Simulation summary

Formula	Space group	System	Functional	Remark	Result
Ru	P63/mmc, #194	Ru-site Be at the energy barrier top for 1/3[-12-10] shear on (10-10)	PBEsol on r²SCAN geometries	not checked against measurements	segregation energy at the site closest to the fault plane (negative = bound) -0.190 eV; segregation energy at the lowest-energy site near the fault (negative = bound) -0.592 eV
Cu	Fm-3m, #225	Cu-site Cl at the energy barrier top for 1/2[1-10] shear on (110)	PBEsol on r²SCAN geometries	not checked against measurements	segregation energy at the site closest to the fault plane (negative = bound) -0.699 eV
SiC	F-43m	N on Si's site at the intrinsic stacking fault on (111), charge +1	r²SCAN (VASP)	not checked against measurements; uncertain by about 0.01 eV from the potential step across the fault	dopant segregation energy at the site closest to the fault plane, taken from the side of the polar fault with the lower dopant energy, negative values meaning segregation is favored 0.141 eV; dopant segregation energy at the most favorable site near the fault, taken from the side of the polar fault with the lower dopant energy, negative values meaning segregation is favored 0.002 eV